First-principles data

When the random-alloy phase of Mg$_{0.625}$Zn$_{0.375}$GeP$_{2}$ in I$\bar{4}$2d, tetragonal is calculated with DFT-HSE06, the bandgap calculated with spin–orbit coupling (SOC) is 2.08 eV, the calculated direct gap E$_{g}$^dir is 2.09 eV and the calculated band-gap bowing is -0.02 eV.

We ran DFT-r2SCAN on a (10$\bar{1}$4)-oriented CdCN$_{2}$ surface in R$\bar{3}$m, rhombohedral (N-terminated, with CdC beneath) and found that its occupied surface-state energy relative to the VBM is 0.14 eV, its E$_{CBM}$ − E$_{SS}$ (lowest unoccupied surface state) is 0.30 eV and its azimuthally averaged tensile surface stress is 0.0 N/m.

We ran r2SCAN with HSE06 band edges on the point defect Bi$_\text{i}$ in CaBi$_{2}$O$_{4}$ in C2/m, monoclinic (at the chemical potential limit most favorable to the defect) (remark: further charges may be stable) and found that its defect formation energy at the valence band maximum (q = +3) is -3.98 eV, its defect formation energy at the valence band maximum (q = +1) is 1.18 eV, its defect formation energy at the valence band maximum (q = 0) is 3.81 eV, its defect formation energy at the valence band maximum (q = -1) is 6.08 eV, its defect formation energy at the valence band maximum (q = -2) is 8.72 eV and its defect formation energy at the valence band maximum (q = -3) is 11.52 eV.

We ran r2SCAN with HSE06 band edges on the point defect N$_\text{S}$ in monoclinic Cu$_{2}$GeS$_{3}$ (Wyckoff site 4a, x = 0.38, y = 0.08, z = 0.13) and found that its acceptor level (-/0) above E$_{v}$ is 0.06 eV and its acceptor level (-/0) below E$_{c}$ is 1.14 eV.

When a (1 0 0)-oriented MgZn$_{3}$S$_{4}$ surface in P$\bar{4}$3m, cubic (terminated by half a plane of Zn, with 2 S beneath) is calculated with DFT-r2SCAN, the out-of-plane displacement of outer zinc atoms (positive away from the slab centre) is -1.06 Å.

When a (1 0 2)-oriented Sn$_{4}$Se$_{3}$S surface in Pm, monoclinic (S-terminated, with Se beneath, from the bulk band edges) is calculated with r2SCAN+rVV10, the electron affinity χ is 4.31 eV.

We ran DFT-r2SCAN on the random-alloy phase of Ca$_{3}$Ge$_{0.476}$Pb$_{0.524}$O in Pm$\bar{3}$m, cubic and found that its mixing enthalpy is 3.8 meV atom⁻¹, its symmetric Margules parameter W is 0.077 eV per shared site, its density is 4.26 g/cc and its deviation from Vegard's law, (V − V$_{Vegard}$)/V$_{Vegard}$ is 0.0 %.

When Ge on Zn's site in ZnInGaO4 in R3m is calculated with DFT-HSE06 (remark: further charges may be stable), the double donor level (+/2+) above E$_{v}$ is 2.92 eV, the double donor level (+/2+) below E$_{c}$ is 0.11 eV, the donor level (0/+) above E$_{v}$ is 3.00 eV and the donor level (0/+) below E$_{c}$ is 0.03 eV.